Computed values

Q: What does PBEsol give for rhombohedral AgTaO₃ (silver tantalate) (No. 167)?
A: The formation energy is -2.0 eV/atom.

Q: What does HSE06 give for rhombohedral K₄MgBr₆ (No. 167)?
A: The calculated band gap is 5.4 eV.

Task: estimate the r²SCAN result for the (100) surface of Fe3Ni5Si (P4/mmm).
Answer: surface energy 2.3 J/m2

Task: estimate the HSE06 result for tetragonal NaSrPdAlS₄ (No. 82).
Answer: volume 21 Å³/atom

Task: estimate the r2SCAN+rVV10 result for orthorhombic La₂SnBi (No. 63).
Answer: density 7.34 g/cm³, energy above competing phases 26 meV/atom, cohesive energy 4.72 eV/atom and states at Fermi level 0.50 per eV per atom

Q: What does r2SCAN+U give for cubic Cu₃CdO₄ (No. 223)?
A: The shear modulus is 52 GPa and the Young's modulus is 143 GPa.

Q: What does HSE06 give for orthorhombic Ca₂NF (calcium nitride fluoride) (No. 59)?
A: The magnetic moment is 0.0 μB/atom.

Q: What does r²SCAN give for monoclinic Al₃O₄(OH) (No. 9)?
A: The formation energy is -2.9 eV/atom.

Q: What does LDA give for monoclinic Mg₆ScHf₅N₁₂ (No. 10)?
A: The density is 8.04 g/cm³, the energy above competing phases is 35 meV/atom and the states at Fermi level is 0.19 per eV per atom.

Task: estimate the r2SCAN+rVV10 result for hexagonal KBaLuH₆ (No. 187).
Answer: magnetic moment 0.0 μB/atom

Task: estimate the HSE06 result for orthorhombic CaYAlO₄ (calcium yttrium aluminate) (No. 36).
Answer: calculated band gap 5.6 eV

Task: estimate the vdW-DF3-opt2 result for rhombohedral HgGa₂Se₂ (No. 166).
Answer: density 6.11 g/cm³ and energy above competing phases 29 meV/atom